We ran PBEsol on rescaled r2SCAN geometries on a single O atom inserted into amorphous Ta₅₀Si₂₀N₃₀ (in one cell, at the highest saddle of the easiest endless path, with nearby atoms Si 1.75, Ta 2.05, Ta 2.19, Ta 2.21 Å away, without zero-point energy) (remark: not checked against measurements; for H in metallic glasses such barriers are mostly above the measured ones; a learned potential made the glass) and found that its activation energy for permeation per atom relative to triplet O₂ gas is -1.18 eV and its activation barrier for diffusion is 2.18 eV.